Simulation summary

r2SCAN+rVV10 gives the reaction Ta-N + NH3 → Ta-NH2 + H-N of one molecule with one Ta-N bond in a-Ta3N5 (at one 1.97 Å bond picked for a low transition state, with the attacked Ta bonded to 5 N, and the leaving N to 3 Ta at angles of 100° and 135° to the bond, at the transition state) (remark: a learned potential made the glass; other bonds change too; the attacked bond doesn't fully break) a partial charge of the attacked tantalum from Bader analysis of 2.59 e, a net Bader charge on the departing N of -1.56 e, a Bader charge on the N atom of the molecule of -1.34 e and a QTAIM charge of the transferred H atom of 0.49 e.